Computed values

compound	space group	case	theory	remark	result
V4C3	Cmmm	-	r²SCAN with the coupling to phonons	-	Sommerfeld coefficient γ (r2SCAN, SOC-corrected where applicable) 15.82 mJ/(mol K²)
La5AsTe4	I4/mmm	-	r2SCAN	-	volume 33 Å3/atom
spinel LiCrGeO4	Imma	temperature: 300	Boltzmann equation in PET-OMat, on a structure that the potential relaxed and DFT didn't	without scattering by spins	BTE-calculated LTC along the b axis at 300 K using a machine-learning force field (MLFF) 17.72 W/(m K); lattice thermal conductivity κ_L in the c direction at 300 K from the phonon BTE with a machine learning interatomic potential 20.24 W/(m K)
Zn5SeS4	I-4	-	HSE06+D3	-	formation energy from the elements -0.9 eV/atom
GdBN2	R-3c	-	r2SCAN	-	volume 11 Å3/atom
Bi5Zr2O12	C2/m	-	r2SCAN	-	density 8.06 g/cm3; formation energy ΔE_cp relative to the most competing phases 95 meV/atom; cohesive energy per atom 4.93 eV/atom; DOS(E_F) 0.08 per eV per atom
inverse spinel NiFe2O4	P4122	temperature: 300	r²SCAN+U	-	four-phonon contribution to the total scattering rate of heat-carrying phonons at 300 K (BTE, r2SCAN+U) 3.0 %; phonon mean free path at 50% cumulative lattice thermal conductivity at 300 K (BTE, r2SCAN+U) 230.1 nm
V3Zn	Pm-3n	-	r2SCAN	-	formation energy from the elements 0.0 eV/atom